formula & space group & case & method & remark & result \\
\hline
V11Co & Immm & - & HSE06 & - & density of states N(E) averaged over approximately E_F ± 0.4 eV 0.863 states/eV per atom \\
SnPt3Se8 & C2/m, #12 & +2.25% shear, axes [010] and [100] & rev-vdW-DF2 & doubtful: it relaxed to a cell whose proportions differ from the given one's by over 8% & density of states N(E) averaged over approximately E_F ± 0.4 eV 0.236 states/eV per atom; strain energy 0.835 meV per atom; σ_shear 0.535 GPa \\
Nb5B6 & Cmmm, #65 & +0.5% axial strain in the [010] direction & r²SCAN & - & density of states N(E) averaged over approximately E_F ± 0.4 eV 0.276 states/eV per atom; strain energy 0.405 meV per atom; axial stress under uniaxial loading (tensile positive) 2.440 GPa \\
Ge2Cu3ZnO6 & P4mm, #99 & - & rVV10 & - & density of states N(E) averaged over approximately E_F ± 0.4 eV 0.344 states/eV per atom; spin polarization near the Fermi level -5.18 % \\
Y3Cu2Pd2Ga4 & Cm, #8 & - & MS0 & - & density of states N(E) averaged over approximately E_F ± 0.4 eV 0.567 states/eV per atom \\
Ti4InO3 & P6_3/mmc, #194 & - & MVS & - & density of states N(E) averaged over approximately E_F ± 0.4 eV 0.538 states/eV per atom \\
Fe8Si & I4/mmm, #139 & spin-unpolarized & r²SCAN & - & density of states N(E) averaged over approximately E_F ± 0.4 eV 1.402 states/eV per atom; energy relative to the ferromagnetically initialized state 622.6 meV per Fe atom \\
W3Si5C8 & P3m1, #156 & - & HSE06 & - & density of states N(E) averaged over approximately E_F ± 0.4 eV 0.272 states/eV per atom \\
MgHf2Ni9 & P4/mmm & +1.6% biaxial strain in the (001) plane & PBEsol & - & density of states N(E) averaged over approximately E_F ± 0.4 eV 0.896 states/eV per atom; spin polarization near the Fermi level -15.99 %; maximum site-projected spin moment 0.302 μ_B; direction-averaged in-plane stress σ_ip (positive for tension) 3.737 GPa \\
HfNb3O8 & R-3m, #166 & lattice fixed to that of HfZr3O8 & r²SCAN & - & density of states N(E) averaged over approximately E_F ± 0.4 eV 0.953 states/eV per atom \\
Ta4CoNi & Cmme & - & HSE06 & - & density of states N(E) averaged over approximately E_F ± 0.4 eV 0.615 states/eV per atom \\
Ta3WB4 & P-1, #2 & - & SOGGA & - & density of states N(E) averaged over approximately E_F ± 0.4 eV 0.283 states/eV per atom \\
Y6Ag4AlGa & C2/m, #12 & (010) in-plane biaxial strain of +2.4% & PBEsol & - & density of states N(E) averaged over approximately E_F ± 0.4 eV 0.842 states/eV per atom; strain energy 9.069 meV per atom; direction-averaged in-plane stress σ_ip (positive for tension) 2.498 GPa \\
AuCu2Sn3 & P6_3/mmc, #194 & - & LDA & - & density of states N(E) averaged over approximately E_F ± 0.4 eV 0.329 states/eV per atom \\
AgPS & Pnma, #62 & at 0.5 gigapascals & PBEsol & - & density of states N(E) averaged over approximately E_F ± 0.4 eV 0.069 states/eV per atom \\
TaSnTeS2Se & Cm, #8 & - & r²SCAN+rVV10 & - & density of states N(E) averaged over approximately E_F ± 0.4 eV 0.316 states/eV per atom \\
Zr4In2AlGa & Cmmm, #65 & (001) in-plane biaxial strain of +1% & PBEsol & - & density of states N(E) averaged over approximately E_F ± 0.4 eV 0.680 states/eV per atom; strain energy 2.617 meV per atom; direction-averaged in-plane stress σ_ip (positive for tension) 2.049 GPa \\
CaZn & Pm-3m, #221 & - & vdW-DF3-opt2 & - & density of states N(E) averaged over approximately E_F ± 0.4 eV 0.696 states/eV per atom \\
Sc6SiTe4S & C2/m, #12 & - & LDA & - & density of states N(E) averaged over approximately E_F ± 0.4 eV 0.511 states/eV per atom \\
Cu4SiGeTe6 & Cm, #8 & (100) biaxial strain, ε_∥ = -2.4%, ε_⊥ = 0 & PBEsol & - & density of states N(E) averaged over approximately E_F ± 0.4 eV 0.207 states/eV per atom; strain energy 13.76 meV per atom; direction-averaged in-plane stress σ_ip (positive for tension) -3.780 GPa \\
Zr2Nb4TaMoGe4 & I4mm & - & N12 & - & density of states N(E) averaged over approximately E_F ± 0.4 eV 0.565 states/eV per atom \\
Sr2NiO3F & P4/nmm, #129 & - & optB86b-vdW & - & density of states N(E) averaged over approximately E_F ± 0.4 eV 0.303 states/eV per atom; spin polarization near the Fermi level 25.02 %; maximum site-projected spin moment 0.641 μ_B \\
ZrC12 & Fm-3m, #225 & - & PBEsol & - & density of states N(E) averaged over approximately E_F ± 0.4 eV 0.455 states/eV per atom \\
Fe4CoMn3B4 & Amm2, #38 & - & PBEsol & - & density of states N(E) averaged over approximately E_F ± 0.4 eV 0.989 states/eV per atom; spin polarization near the Fermi level 8.00 %; maximum site-projected spin moment 1.643 μ_B \\